Simulation summary

PBE0-D3(BJ)//ωB97X-D3(BJ) gives the CoF(OH) + F⁺ + 2e⁻ channel in the electron ionization of gas-phase CoF2(OH) (remark: not checked against measurements) a thermochemical threshold energy at 0 K of 20.65 eV.

ωB97M-V//ωB97X-D3(BJ) gives dissociative electron attachment to gas-phase OsOF2 yielding OsF2⁻ + O (remark: not checked against measurements) a thermochemical threshold energy at 0 K of 3.03 eV.